Calculated properties

At the r2SCAN+rVV10 level, H2S adsorbed on the clean adatom–rest-atom reconstructed Si(111)-(2×2) surface (associative (non-dissociative) adsorption at 0.65 nm⁻²) (remark: at best metastable, as a reacted form is lower in r2SCAN+rVV10) shows a surface preparation energy (distortion to the adsorption geometry) of 0.00 eV, an E(adsorbate in adsorbed geometry) − E(relaxed free adsorbate) of 0.00 eV, an adsorbate-surface interaction energy relative to the deformed fragments of -0.35 eV, a non-local van der Waals contribution to the adsorption energy of -0.14 eV, a ΔZPE of adsorption of 0.03 eV and a highest harmonic vibrational frequency of the adsorbate of 2676 cm⁻¹. At the r2SCAN+rVV10 level, HfBr4 on β-Si3N4(0001) with 6.0 F and 6.0 NH per nm² (associative (non-dissociative) adsorption at 0.67 nm⁻²) shows a surface preparation energy (distortion to the adsorption geometry) of 0.06 eV, an E(adsorbate in adsorbed geometry) − E(relaxed free adsorbate) of 0.20 eV, an adsorbate-surface interaction energy relative to the deformed fragments of -0.90 eV, a non-local van der Waals contribution to the adsorption energy of -0.45 eV, a ΔZPE of adsorption of 0.01 eV and a highest harmonic vibrational frequency of the adsorbate of 271 cm⁻¹. According to r2SCAN+rVV10, NMe3 adsorbed on bare Ge(100), with buckled dimers (p(2×2)) (associative (non-dissociative) adsorption at 0.78 nm⁻²) has a surface preparation energy (distortion to the adsorption geometry) of 0.19 eV, an E(adsorbate in adsorbed geometry) − E(relaxed free adsorbate) of 0.06 eV, an adsorbate-surface interaction energy relative to the deformed fragments of -1.81 eV and a non-local van der Waals contribution to the adsorption energy of -0.34 eV. According to r2SCAN+rVV10, SiH4 on the bare (001) surface of anatase TiO2 (associative (non-dissociative) adsorption at 0.78 nm⁻²) (remark: the real surface's reconstruction is left out; at best metastable, as a reacted form is lower in r2SCAN+rVV10) has a surface preparation energy (distortion to the adsorption geometry) of 1.19 eV, an E(adsorbate in adsorbed geometry) − E(relaxed free adsorbate) of 2.34 eV, an adsorbate-surface interaction energy relative to the deformed fragments of -4.80 eV, a non-local van der Waals contribution to the adsorption energy of -0.22 eV, a ΔZPE of adsorption of 0.09 eV and a highest harmonic vibrational frequency of the adsorbate of 2213 cm⁻¹. According to r2SCAN+rVV10, SiCl4 precursor or reactant on a fluorinated monoclinic HfO2(-111) surface with 18.3 fluorine atoms per nm² (associative (non-dissociative) adsorption at 0.76 nm⁻²) (remark: the surface is metastable, as it has a lower form) has a surface preparation energy (distortion to the adsorption geometry) of 0.01 eV, an E(adsorbate in adsorbed geometry) − E(relaxed free adsorbate) of 0.01 eV, an adsorbate-surface interaction energy relative to the deformed fragments of -0.48 eV, a non-local van der Waals contribution to the adsorption energy of -0.34 eV, a ΔZPE of adsorption of 0.01 eV and a highest harmonic vibrational frequency of the adsorbate of 619 cm⁻¹. At the r2SCAN+rVV10 level, SiH4 adsorbed on α-cristobalite SiO2(101) with 4.9 OCH3 per nm² (coverage 0.61 per nm², intact) shows a surface preparation energy (distortion to the adsorption geometry) of 0.09 eV, an E(adsorbate in adsorbed geometry) − E(relaxed free adsorbate) of 0.01 eV, an adsorbate-surface interaction energy relative to the deformed fragments of -0.35 eV, a non-local van der Waals contribution to the adsorption energy of -0.20 eV, a ΔZPE of adsorption of 0.05 eV and a highest harmonic vibrational frequency of the adsorbate of 2275 cm⁻¹. At the r2SCAN+rVV10 level, atomic H adsorbed on fluorinated α-Al2O3(0001), with 5.1 terminal F and 5.1 bridging F per nm² (adsorbate loading of 0.73 per nm²) shows a surface preparation energy (distortion to the adsorption geometry) of 0.05 eV, an adsorbate-surface interaction energy relative to the deformed fragments of -0.19 eV, a non-local van der Waals contribution to the adsorption energy of -0.05 eV, a ΔZPE of adsorption of 0.06 eV and a highest harmonic vibrational frequency of the adsorbate of 420 cm⁻¹. At the r2SCAN+rVV10 level, SiHMe3 adsorbed on bare Cu(111) (associative (non-dissociative) adsorption at 1.14 nm⁻²) shows a surface preparation energy (distortion to the adsorption geometry) of 0.02 eV, an E(adsorbate in adsorbed geometry) − E(relaxed free adsorbate) of 0.07 eV, an adsorbate-surface interaction energy relative to the deformed fragments of -0.77 eV and a non-local van der Waals contribution to the adsorption energy of -0.38 eV. According to r2SCAN+rVV10, SiCl4 on freestanding 1L-MoS2 (associative (non-dissociative) adsorption at 0.72 nm⁻²) has a surface preparation energy (distortion to the adsorption geometry) of 0.00 eV, an E(adsorbate in adsorbed geometry) − E(relaxed free adsorbate) of 0.00 eV, an adsorbate-surface interaction energy relative to the deformed fragments of -0.38 eV, a non-local van der Waals contribution to the adsorption energy of -0.30 eV, a ΔZPE of adsorption of 0.01 eV and a highest harmonic vibrational frequency of the adsorbate of 614 cm⁻¹. According to r2SCAN+rVV10, CF on clean C54-TiSi2(001) (associative (non-dissociative) adsorption at 0.64 nm⁻²) (remark: the thin slab distorts; the surface is metastable, as it has a lower form; at best metastable, as a reacted form is lower in r2SCAN+rVV10) has a surface preparation energy (distortion to the adsorption geometry) of 0.17 eV, an E(adsorbate in adsorbed geometry) − E(relaxed free adsorbate) of 0.28 eV, an adsorbate-surface interaction energy relative to the deformed fragments of -5.70 eV, a non-local van der Waals contribution to the adsorption energy of -0.14 eV, a ΔZPE of adsorption of 0.09 eV and a highest harmonic vibrational frequency of the adsorbate of 986 cm⁻¹. At the r2SCAN+rVV10 level, BF3/H/Si0.5Ge0.5(100)-(2×1) with 1 ML H, i.e. one H per surface dimer atom (associative (non-dissociative) adsorption at 0.82 nm⁻²) (remark: one random arrangement of the alloy) shows a surface preparation energy (distortion to the adsorption geometry) of 0.00 eV, an E(adsorbate in adsorbed geometry) − E(relaxed free adsorbate) of 0.01 eV, an adsorbate-surface interaction energy relative to the deformed fragments of -0.24 eV, a non-local van der Waals contribution to the adsorption energy of -0.14 eV, a ΔZPE of adsorption of 0.01 eV and a highest harmonic vibrational frequency of the adsorbate of 1453 cm⁻¹. At the r2SCAN+rVV10 level, SiMe3(NEt2) adsorbed on bare W(110) (associative (non-dissociative) adsorption at 0.88 nm⁻²) shows a surface preparation energy (distortion to the adsorption geometry) of 0.11 eV, an E(adsorbate in adsorbed geometry) − E(relaxed free adsorbate) of 0.54 eV, an adsorbate-surface interaction energy relative to the deformed fragments of -1.82 eV and a non-local van der Waals contribution to the adsorption energy of -0.90 eV. At the r2SCAN+rVV10 level, HNEtMe adsorbed on bare Ir(111) (associative (non-dissociative) adsorption at 0.98 nm⁻²) shows a surface preparation energy (distortion to the adsorption geometry) of 0.11 eV, an E(adsorbate in adsorbed geometry) − E(relaxed free adsorbate) of 0.14 eV, an adsorbate-surface interaction energy relative to the deformed fragments of -2.00 eV and a non-local van der Waals contribution to the adsorption energy of -0.52 eV. According to r2SCAN+rVV10, MeNH2 adsorbed on bare CoSi2(111), ending in a Si-Co-Si trilayer (coverage 0.91 per nm², intact) has a surface preparation energy (distortion to the adsorption geometry) of 0.06 eV, an E(adsorbate in adsorbed geometry) − E(relaxed free adsorbate) of 0.04 eV, an adsorbate-surface interaction energy relative to the deformed fragments of -1.58 eV and a non-local van der Waals contribution to the adsorption energy of -0.24 eV. At the r2SCAN+rVV10 level, W(NtBu)2(NMe2)2 adsorbed on 4H-SiC(0001), with one OH on each top Si atom (coverage 0.56 per nm², intact) (remark: an idealized termination) shows a surface preparation energy (distortion to the adsorption geometry) of 0.01 eV, an E(adsorbate in adsorbed geometry) − E(relaxed free adsorbate) of 0.02 eV, an adsorbate-surface interaction energy relative to the deformed fragments of -0.84 eV and a non-local van der Waals contribution to the adsorption energy of -0.66 eV. At the r2SCAN+rVV10 level, Mo(CO)6 adsorbed on bare Mo(110) (coverage 0.89 per nm², intact) (remark: partly dissociated, with a bond stretched by over 18%) shows a surface preparation energy (distortion to the adsorption geometry) of 0.76 eV, an E(adsorbate in adsorbed geometry) − E(relaxed free adsorbate) of 6.19 eV, an adsorbate-surface interaction energy relative to the deformed fragments of -12.29 eV and a non-local van der Waals contribution to the adsorption energy of -1.02 eV. At the r2SCAN+rVV10 level, Hf(NEtMe)4 adsorbed on bare monoclinic ZrO2(-111) (associative (non-dissociative) adsorption at 0.75 nm⁻²) shows a surface preparation energy (distortion to the adsorption geometry) of 1.38 eV, an E(adsorbate in adsorbed geometry) − E(relaxed free adsorbate) of 2.79 eV, an adsorbate-surface interaction energy relative to the deformed fragments of -7.76 eV and a non-local van der Waals contribution to the adsorption energy of -1.32 eV. At the r2SCAN+rVV10 level, BF3(ads) on bare cubic-phase TaN(100), distorted (associative (non-dissociative) adsorption at 0.65 nm⁻²) (remark: the thin slab distorts; the surface is metastable, as it has a lower form) shows a surface preparation energy (distortion to the adsorption geometry) of 0.45 eV, an E(adsorbate in adsorbed geometry) − E(relaxed free adsorbate) of 2.63 eV, an adsorbate-surface interaction energy relative to the deformed fragments of -5.35 eV, a non-local van der Waals contribution to the adsorption energy of -0.25 eV, a ΔZPE of adsorption of 0.02 eV and a highest harmonic vibrational frequency of the adsorbate of 1255 cm⁻¹. According to r2SCAN+rVV10, trimethyl(pyrrolidino)silane adsorbed on Ru(0001), with a quarter layer of O in hcp hollows (2×2) (coverage 0.99 per nm², intact) has a surface preparation energy (distortion to the adsorption geometry) of 0.02 eV, an E(adsorbate in adsorbed geometry) − E(relaxed free adsorbate) of 0.24 eV, an adsorbate-surface interaction energy relative to the deformed fragments of -1.68 eV and a non-local van der Waals contribution to the adsorption energy of -0.79 eV. According to r2SCAN+rVV10, WCl6 on clean Co(0001) (associative (non-dissociative) adsorption at 1.19 nm⁻²) (remark: partly dissociated, with a bond stretched by over 18%; at best metastable, as a reacted form is lower in r2SCAN+rVV10) has a surface preparation energy (distortion to the adsorption geometry) of 0.16 eV, an E(adsorbate in adsorbed geometry) − E(relaxed free adsorbate) of 2.05 eV, an adsorbate-surface interaction energy relative to the deformed fragments of -5.43 eV and a non-local van der Waals contribution to the adsorption energy of -0.82 eV. At the r2SCAN+rVV10 level, NH3 adsorbed on fluorinated MgO(111), with 13.1 bridging F per nm² (associative (non-dissociative) adsorption at 1.09 nm⁻²) shows a surface preparation energy (distortion to the adsorption geometry) of 0.10 eV, an E(adsorbate in adsorbed geometry) − E(relaxed free adsorbate) of 0.00 eV, an adsorbate-surface interaction energy relative to the deformed fragments of -0.25 eV, a non-local van der Waals contribution to the adsorption energy of -0.09 eV, a ΔZPE of adsorption of 0.05 eV and a highest harmonic vibrational frequency of the adsorbate of 3587 cm⁻¹. According to r2SCAN+rVV10, HCl on AlN(0001) with 0.75 F per top Al atom (associative (non-dissociative) adsorption at 1.00 nm⁻²) (remark: the slab has an unscreened polarization field; at best metastable, as a reacted form is lower in r2SCAN+rVV10; a bond of the surface opens) has a surface preparation energy (distortion to the adsorption geometry) of 0.53 eV, an E(adsorbate in adsorbed geometry) − E(relaxed free adsorbate) of 0.21 eV, an adsorbate-surface interaction energy relative to the deformed fragments of -1.94 eV, a non-local van der Waals contribution to the adsorption energy of -0.16 eV, a ΔZPE of adsorption of 0.06 eV and a highest harmonic vibrational frequency of the adsorbate of 1571 cm⁻¹. At the r2SCAN+rVV10 level, SiI4 on clean RuAl(110) (associative (non-dissociative) adsorption at 1.00 nm⁻²) (remark: at best metastable, as a reacted form is lower in r2SCAN+rVV10) shows a surface preparation energy (distortion to the adsorption geometry) of 0.25 eV, an E(adsorbate in adsorbed geometry) − E(relaxed free adsorbate) of 2.26 eV, an adsorbate-surface interaction energy relative to the deformed fragments of -5.18 eV, a non-local van der Waals contribution to the adsorption energy of -0.82 eV, a ΔZPE of adsorption of -0.01 eV and a highest harmonic vibrational frequency of the adsorbate of 341 cm⁻¹. According to r2SCAN+rVV10, AlEt3 adsorbed on amorphous InGaZnO4 with 6.9 OH per nm² (associative (non-dissociative) adsorption at 0.86 nm⁻²) (remark: one small patch, and a learned potential made the glass; the surface is metastable, as it has a lower form; at best metastable, as a reacted form is lower in r2SCAN+rVV10) has a surface preparation energy (distortion to the adsorption geometry) of 0.23 eV, an E(adsorbate in adsorbed geometry) − E(relaxed free adsorbate) of 0.36 eV, an adsorbate-surface interaction energy relative to the deformed fragments of -2.67 eV and a non-local van der Waals contribution to the adsorption energy of -0.54 eV.